Simulation summary

Compound & Theory & Shortest bond from adsorbate C to surface Rh [Å] & Shortest bond from adsorbate O to surface Rh [Å] & Longest C-H bond length within the adsorbate [Å] & Longest C-C bond length within the adsorbate [Å] & C-O bond length within the adsorbate [Å] \\
\hline
CHCCCHCHO/Rh(100) & rev-vdW-DF2 & 2.06 & 2.02 & 1.10 & 1.44 & 1.33 \\